{"compound": "Mo2SeTe3", "space_group": "P3m1", "system": "Sb substituting for Te (site 6 of 6), 1 in 18", "method": "DFT (r2SCAN)", "remark": "doubtful: the moment doesn't fit the electron count, so bands are partly filled on this k-mesh", "net spin moment of the cell [μB]": 0.618, "largest spin moment on one atom [μB]": 0.062}